CdZn4Se2Te3 [R3m], (11-20) surface, 6.3 Å film
functional: HISS
E_vac − E_VBM: 6.21 eV

Ti2Mo4Si5 [C2/c], As substituting for Si (next to 6 Mo, 3 Si and 1 Ti), 1 in 20
functional: DFT-r2SCAN
substitution energy E_sub: 0.82 eV

AgCd2AlTe4 [I-42m]
functional: DFT-HSE06
volume: 33.0 A^3/atom

Ag1 Au2 [#62], neutral silver-on-gold antisite (site 2 of 2), 24-site supercell
functional: DFT-r2SCAN
D(E) averaged from about 0.4 eV below to about 0.4 eV above EF: 0.248 states/eV per atom

Al5 As3 B1 N3 [#156], silicon substitutional on arsenic (site 3 of 3), site fraction 1/12
functional: optB88-vdW
remark: doubtful: it includes the strain energy of another functional's geometry
substitution energy E_sub: 0.82 eV

Al2 Hf1 Mg1 [#123], copper substitutional on magnesium, site fraction 1/8
functional: OFR2
remark: doubtful: it includes the strain energy of another functional's geometry
substitution energy E_sub: -0.33 eV

Hf1 Te5 [#8], two-dimensional crystal, 1-layer
functional: r2SCAN+D3(BJ)
EA: 4.34 eV

orthorhombic SiSe2 [Ibam], Mg substituting for Si, 1 in 12
functional: rVV10
remark: doubtful
net spin magnetization integrated over the cell: 0.452 μB
maximum local spin moment: 0.079 μB